| Crystal | Space group | System | Method | Remark | Result |
|---|---|---|---|---|---|
| GeSiO$_4$ | P2$_1$ | - | DFT-LDA | - | shortest distance from O to its first shell of neighbours 1.613 Å; longest distance from O to its first shell of neighbours 1.744 Å |
| Mg$_2$CdZn$_5$O$_8$ | Cm | - | r2SCAN meta-GGA | - | shortest distance from O to its first shell of neighbours 1.933 Å; longest distance from O to its first shell of neighbours 2.205 Å |
| MgSiO$_3$ (magnesium metasilicate) | C2/m | - | DFT (PBE) | - | shortest distance from O to its first shell of neighbours 1.604 Å; longest distance from O to its first shell of neighbours 1.715 Å |
| LiFeP2O7 | P21 | - | DFT (PBEsol) | - | shortest distance from O to its first shell of neighbours 1.517 Å; longest distance from O to its first shell of neighbours 1.617 Å |
| Y$_2$TaNbO$_8$ | C2 | - | DFT (PBEsol) | - | shortest distance from O to its first shell of neighbours 1.850 Å; longest distance from O to its first shell of neighbours 1.940 Å |
| monoclinic zirconium(IV) oxide | P2$_1$/c | - | DFT (PBE) | - | shortest distance from O to its first shell of neighbours 2.059 Å; longest distance from O to its first shell of neighbours 2.298 Å |
| Li2GaAlO4 | Pc | - | DFT (PBEsol) | - | shortest distance from O to its first shell of neighbours 1.774 Å; longest distance from O to its first shell of neighbours 2.028 Å |
| Zn$_2$ZrTiO$_6$ | C2/m | - | DFT (PBE) | - | shortest distance from O to its first shell of neighbours 1.901 Å; longest distance from O to its first shell of neighbours 2.195 Å |
| ScTaO$_4$ (scandium orthotantalate) | P2$_1$ | - | DFT (PBE) | - | shortest distance from O to its first shell of neighbours 1.958 Å; longest distance from O to its first shell of neighbours 2.237 Å |
| HfTiV2O8 | Pm | - | DFT (PBEsol) | - | shortest distance from O to its first shell of neighbours 1.713 Å; longest distance from O to its first shell of neighbours 2.076 Å |
| RbOH | P21/m | -0.75% biaxial strain in the (010) plane | DFT (PBEsol) | doubtful | shortest distance from O to its first shell of neighbours 0.976 Å; longest distance from O to its first shell of neighbours 0.976 Å |
| WIr3O8 | C2/m | - | DFT (PBEsol) | - | shortest distance from O to its first shell of neighbours 1.949 Å; longest distance from O to its first shell of neighbours 2.045 Å |
| InGa$_3$O$_6$ | Cm | - | DFT (PBE) | - | shortest distance from O to its first shell of neighbours 1.844 Å; longest distance from O to its first shell of neighbours 2.223 Å |
| SnWO5 | Pmc21 | +2% biaxial strain in the (100) plane | DFT (PBEsol) | doubtful | shortest distance from O to its first shell of neighbours 1.747 Å |
| TaVO$_5$ | Pm | - | DFT (PBEsol) | - | shortest distance from O to its first shell of neighbours 1.670 Å; longest distance from O to its first shell of neighbours 2.151 Å |
| ZrTiO4 | P21/m | - | DFT (PBE) | - | shortest distance from O to its first shell of neighbours 1.940 Å; longest distance from O to its first shell of neighbours 2.152 Å |
| SiO2 | C2/c | - | DFT (PBE) | - | shortest distance from O to its first shell of neighbours 1.625 Å; longest distance from O to its first shell of neighbours 1.637 Å |
| Pb$_2$O$_3$ (dilead trioxide) | P2$_1$/c | - | DFT (PBEsol) | - | shortest distance from O to its first shell of neighbours 2.115 Å; longest distance from O to its first shell of neighbours 2.444 Å |
| SrHfTa2O8 | Cm | - | DFT (PBEsol) | - | shortest distance from O to its first shell of neighbours 1.844 Å; longest distance from O to its first shell of neighbours 2.117 Å |
| MgZn$_4$O$_5$ | C2/m | - | r2SCAN meta-GGA | - | shortest distance from O to its first shell of neighbours 2.106 Å; longest distance from O to its first shell of neighbours 2.143 Å |
| LiGaSiO4 | C2/m | - | DFT (PBEsol) | - | shortest distance from O to its first shell of neighbours 1.616 Å; longest distance from O to its first shell of neighbours 1.691 Å |
| K$_2$TaNbO$_6$ | Pm | - | DFT (PBEsol) | - | shortest distance from O to its first shell of neighbours 1.886 Å; longest distance from O to its first shell of neighbours 2.120 Å |
| novgorodovaite (CaCH$_2$O$_3$Cl) | - | - | DFT (PBEsol) | - | shortest distance from O to its first shell of neighbours 1.001 Å; longest distance from O to its first shell of neighbours 1.264 Å |
| BiSbO$_4$ (bismuth antimonate) | P2$_1$/c | - | DFT (PBEsol) | - | shortest distance from O to its first shell of neighbours 1.921 Å; longest distance from O to its first shell of neighbours 2.009 Å |